gold gallium chloride AuGaCl$_4$ (space group C2/m)
functional: PBE+D3(BJ)
remark: doubtful
directional harmonic mean hole mass ⟨1/m$_h$*⟩⁻¹: 3.205 m_0

In$_5$P$_4$As (space group I-4m2)
functional: PBE
remark: doubtful: the gap is so narrow that the bands may be inverted
directional harmonic mean hole mass ⟨1/m$_h$*⟩⁻¹: 0.053 m_0

indium gallium aluminum phosphide In$_4$GaAlP$_6$ (space group Cm), +3% uniaxial strain along [100]
functional: PBEsol
directional harmonic mean hole mass ⟨1/m$_h$*⟩⁻¹: 0.161 m_0
strain energy E$_s$: 4.603 meV per atom
longitudinal stress in uniaxial tension (+) or compression (−): 2.228 GPa

B1 sodium bromide
functional: rSCAN
directional harmonic mean hole mass ⟨1/m$_h$*⟩⁻¹: 1.014 m_0

MgScGaO4 (space group R3m), +0.8% biaxial strain in the (0001) plane
functional: PBEsol
directional harmonic mean hole mass ⟨1/m$_h$*⟩⁻¹: 1.418 m_0
strain energy E$_s$: 1.255 meV per atom
average in-plane stress (σ$_{xx}$ + σ$_{yy}$)/2 (tensile > 0): 2.240 GPa

hafnium zirconium titanium oxide HfZrTi$_2$O$_8$ (space group Cm), +2.25% shear strain between [010] and [100]
functional: GLLB-SC
remark: doubtful
directional harmonic mean hole mass ⟨1/m$_h$*⟩⁻¹: 5.698 m_0

ZrPtS2Se2 (space group P2/m)
functional: PBE+D3(BJ)
directional harmonic mean hole mass ⟨1/m$_h$*⟩⁻¹: 0.467 m_0

SrGeMoO6 (space group P312), -1.5% biaxial strain in the (11-20) plane
functional: PBE
remark: doubtful
directional harmonic mean hole mass ⟨1/m$_h$*⟩⁻¹: 2.577 m_0

HgZnPI (space group Pmm2), +2% biaxial strain in the (001) plane
functional: LDA
directional harmonic mean hole mass ⟨1/m$_h$*⟩⁻¹: 0.388 m_0
strain energy E$_s$: 5.252 meV per atom
average in-plane stress (σ$_{xx}$ + σ$_{yy}$)/2 (tensile > 0): 1.526 GPa

CuAu-I AlInAs$_2$, +2.4% biaxial strain in the (001) plane, other dimensions held
functional: PBE
directional harmonic mean hole mass ⟨1/m$_h$*⟩⁻¹: 0.086 m_0
strain energy E$_s$: 11.91 meV per atom
average in-plane stress (σ$_{xx}$ + σ$_{yy}$)/2 (tensile > 0): 2.809 GPa

Ge$_3$SnO$_8$ (space group C2/m)
functional: PBE
directional harmonic mean hole mass ⟨1/m$_h$*⟩⁻¹: 1.411 m_0

BeLa$_2$As$_2$Te (space group P-6m2)
functional: r2SCAN
directional harmonic mean hole mass ⟨1/m$_h$*⟩⁻¹: 0.497 m_0

cubic strontium hafnate
functional: GLLB-SC
remark: doubtful
directional harmonic mean hole mass ⟨1/m$_h$*⟩⁻¹: 1.424 m_0

BiSbSe$_3$ (space group Cm)
functional: r2SCAN+rVV10
directional harmonic mean hole mass ⟨1/m$_h$*⟩⁻¹: 0.356 m_0

W3MoS7Se (space group P3m1)
functional: GFN1-xTB (tight binding)
directional harmonic mean hole mass ⟨1/m$_h$*⟩⁻¹: 0.762 m_0

ZrO$_2$ (zirconia) (space group Pnma)
functional: GLLB-SC
remark: doubtful
directional harmonic mean hole mass ⟨1/m$_h$*⟩⁻¹: 1.272 m_0